* MoN in I4/mmm, (101) surface, 8.3 Å film: LDA (remark: doubtful: it includes the strain energy of another functional's geometry) surface energy 2.41 J/m2
* chalcopyrite LiInSe2 in I-42d: PBEsol formation energy -0.84 eV/atom
* ZrSnS4 in P2/m: r2SCAN+D3(BJ) (remark: doubtful: the gap is so narrow that the bands may be inverted) mean electron effective mass 0.42 m_e
* Ga3ScO6 in R3: LDA density 5.863 g/cm³, mean distance to the nearest neighbour 1.930 Å, lattice constant a 5.039 Å, lattice constant c 13.53 Å, mean distance from Ga to its 6 nearest neighbours 1.995 Å
* Al3CuPtTi in Amm2: PBEsol density of states within about 0.2 eV of the Fermi level 0.468 states/eV per atom
* Ta2Br5Cl3 in Cm, neutral Br vacancy (site 2 of 3), 30-atom cell: PBE+D3(BJ) net spin moment of the cell 1 μB, largest spin moment on one atom 0.206 μB
* ordered Cd0.5Zn0.5Te in P3m1, Ga_Zn defect (site 3 of 3), sublattice concentration 1/9: r²SCAN lattice constant a 4.489 Å, lattice constant c 22.15 Å, mean distance from the doped site to its 4 nearest neighbours 2.821 Å, change in volume per atom 1.096 %
* NbHfSe4 in P2/m: PBE density of states within about 0.2 eV of the Fermi level 0.422 states/eV per atom
* CrLiPBr in P3m1, (11-20) face, 7.0 Å thick: PBEsol mean distance to the nearest neighbour 2.343 Å, distance between the film's outermost nuclei 6.566 Å, shortest distance between two atoms 2.170 Å
* tetragonal thallium indium telluride in I4/mcm, (101) face, 10.9 Å thick: r²SCAN mean distance to the nearest neighbour 2.911 Å, distance between the film's outermost nuclei 9.496 Å, shortest distance between two atoms 2.649 Å
* ordered Si0.5Sn0.5 in P3m1: SevenNet-0 (machine-learned potential) volume 27.2 Å³/atom
* GaSc2N3 in P-3m1, (10-10) face, 5.5 Å thick: PET-OMat-S (machine-learned potential) surface energy 1.77 J/m2